Task: estimate the PBEsol + non-self-consistent spin-orbit coupling on rescaled r²SCAN geometries result for a freestanding 0.59-nm-diameter nanowire oriented along the [110] direction of RhSi (P2$_{1}$3) (14-atom Rh$_{7}$Si$_{7}$ repeat unit, axial transport at 300 K) (remark: not checked against measurements).
Answer: ballistic conductance 1.61 G₀, ballistic conductance per cross-sectional area 0.461 ×10¹⁵ S/m², ratio to the bulk's ballistic conductance per area 4.65 and ratio to the bulk's conductivity (at the same constant relaxation time) 3.79

Q: What does PBEsol + non-self-consistent spin-orbit coupling on rescaled r²SCAN geometries give for a freestanding 1.56-nm-diameter nanowire oriented along the [0001] direction of MoP (P-6m2) (42-atom Mo$_{21}$P$_{21}$ repeat unit, axial transport at 300 K) (remark: not checked against measurements; functionals differ widely on its moments; its moments gain little, and may vanish with more k-points; the k-mesh may miscount a channel; run without spin, though it may be magnetic)?
A: The ballistic conductance (Fermi level shifted by -0.2 eV) is 15.2 G₀, the ballistic conductance (Fermi level shifted by -0.1 eV) is 15.1 G₀, the ballistic conductance (Fermi level shifted by +0.1 eV) is 10.3 G₀ and the ballistic conductance (Fermi level shifted by +0.2 eV) is 11.3 G₀.

Task: estimate the RPBE on rescaled PBEsol geometries result for a free-standing 0.44 nm diameter [100] nanowire of Pt (Fm-3m) (4 atoms per repeat, 300 K, current along the wire) (remark: not checked against measurements).
Answer: ballistic conductance 3.93 G₀, ballistic conductance per cross-sectional area 1.91 ×10¹⁵ S/m², ratio to the bulk's ballistic conductance per area 0.928, ratio to the bulk's conductivity (at the same constant relaxation time) 0.753 and share of the ballistic conductance in the majority spin channel 49 %

Task: estimate the r2SCAN result for a freestanding 1.18-nm-diameter nanowire oriented along the [111] direction of Mo (Im-3m) (19-atom repeat unit, axial transport at 300 K) (remark: not checked against measurements).
Answer: ballistic conductance 18.1 G₀, ballistic conductance per cross-sectional area 1.29 ×10¹⁵ S/m², ratio to the bulk's ballistic conductance per area 1.07 and ratio to the bulk's conductivity (at the same constant relaxation time) 0.740

Q: What does PBEsol on rescaled r²SCAN geometries give for a free-standing 0.77 nm diameter [100] nanowire of NiSi (Pnma) (20 atoms per repeat, as Ni10Si10, 300 K, current along the wire) (remark: not checked against measurements; partly reconstructed from the ideal cut)?
A: The ballistic conductance is 2.50 G₀, the ballistic conductance per cross-sectional area is 0.419 ×10¹⁵ S/m², the ratio to the bulk's ballistic conductance per area is 0.640 and the ratio to the bulk's conductivity (at the same constant relaxation time) is 0.190.

Q: What does r2SCAN give for a freestanding 0.43-nm-diameter nanowire oriented along the [111] direction of Rh (Fm-3m) (7-atom repeat unit, axial transport at 300 K) (remark: not checked against measurements; magnetic here, unlike the bulk, perhaps spuriously; functionals differ widely on its moments)?
A: The ballistic conductance (Fermi level shifted by -0.2 eV) is 1.43 G₀, the ballistic conductance (Fermi level shifted by -0.1 eV) is 2.04 G₀, the ballistic conductance (Fermi level shifted by +0.1 eV) is 3.06 G₀ and the ballistic conductance (Fermi level shifted by +0.2 eV) is 2.57 G₀.

Q: What does PBEsol on rescaled r²SCAN geometries give for a freestanding 0.43-nm-diameter nanowire oriented along the [100] direction of NiSi$_{2}$ (Fm-3m) (6-atom Ni$_{2}$Si$_{4}$ repeat unit, axial transport at 300 K) (remark: not checked against measurements; partly reconstructed from the ideal cut)?
A: The ballistic conductance (Fermi level shifted by -0.2 eV) is 1.02 G₀, the ballistic conductance (Fermi level shifted by -0.1 eV) is 0.706 G₀, the ballistic conductance (Fermi level shifted by +0.1 eV) is 0.999 G₀ and the ballistic conductance (Fermi level shifted by +0.2 eV) is 1.96 G₀.

Task: estimate the RPBE on rescaled r²SCAN geometries result for a freestanding 2.04-nm-diameter nanowire oriented along the [110] direction of Ag (Fm-3m) (55-atom repeat unit, axial transport at 300 K) (remark: not checked against measurements; the k-mesh may miscount a channel).
Answer: ballistic conductance (Fermi level shifted by -0.2 eV) 37.0 G₀, ballistic conductance (Fermi level shifted by -0.1 eV) 38.1 G₀, ballistic conductance (Fermi level shifted by +0.1 eV) 36.9 G₀ and ballistic conductance (Fermi level shifted by +0.2 eV) 36.6 G₀

Task: estimate the PBEsol on rescaled r²SCAN geometries result for a free-standing 1.19 nm diameter [111] nanowire of W (Im-3m) (19 atoms per repeat, 300 K, current along the wire) (remark: not checked against measurements).
Answer: ballistic conductance 17.2 G₀, ballistic conductance per cross-sectional area 1.22 ×10¹⁵ S/m², ratio to the bulk's ballistic conductance per area 1.28 and ratio to the bulk's conductivity (at the same constant relaxation time) 0.843

Task: estimate the PBEsol on rescaled r²SCAN geometries result for a free-standing 1.16 nm diameter [100] nanowire of RhAl (Pm-3m) (24 atoms per repeat, as Al12Rh12, 300 K, current along the wire) (remark: not checked against measurements).
Answer: ballistic conductance 10.8 G₀, ballistic conductance per cross-sectional area 0.787 ×10¹⁵ S/m², ratio to the bulk's ballistic conductance per area 1.63 and ratio to the bulk's conductivity (at the same constant relaxation time) 1.23

Task: estimate the r2SCAN result for a freestanding 1.32-nm-diameter nanowire oriented along the [100] direction of Nb (Im-3m) (25-atom repeat unit, axial transport at 300 K) (remark: not checked against measurements; magnetic here, unlike the bulk, perhaps spuriously; functionals differ widely on its moments; the k-mesh may miscount a channel).
Answer: ballistic conductance 25.2 G₀, ballistic conductance per cross-sectional area 1.42 ×10¹⁵ S/m², ratio to the bulk's ballistic conductance per area 0.742, ratio to the bulk's conductivity (at the same constant relaxation time) 0.622 and share of the ballistic conductance in the majority spin channel 50 %

Q: What does r2SCAN give for a freestanding 0.78-nm-diameter nanowire oriented along the [100] direction of ZrN (Fm-3m) (18-atom Zr$_{9}$N$_{9}$ repeat unit, axial transport at 300 K) (remark: not checked against measurements)?
A: The ballistic conductance is 5.49 G₀, the ballistic conductance per cross-sectional area is 0.901 ×10¹⁵ S/m², the ratio to the bulk's ballistic conductance per area is 0.858 and the ratio to the bulk's conductivity (at the same constant relaxation time) is 0.726.